trigonal TaSnSe₄ (P3̄m1), neutral Fᵢ defect, 24-atom supercell, referenced to the pure elements by LAK (remark: doubtful: it includes the strain energy of another functional's geometry) → formation energy -1.86 eV
antiperovskite Ti₃TlN by PBE → cell parameter a 4.209 angstrom; vs expt.: a = 4.191 Å (perovskite)
fluorite-type Al₂Cu by PBEsol → ΔH_f -0.18 eV atom⁻¹; vs expt.: Al2Cu (I4/mcm): formation enthalpy = -9.75 kcal/mol (298 K)
NaYS2 (R-3m), (11-20) surface, 8.0 Å film by revPBE → IP 4.95 eV